First-principles data

| Compound | Space group | Method | Density of states within about 0.4 eV of the Fermi energy [states/eV per atom] |
|---|---|---|---|
| hafnium zirconium titanium telluride HfZrTiTe6 | Cm, no. 8 | optPBE-vdW | 0.416 |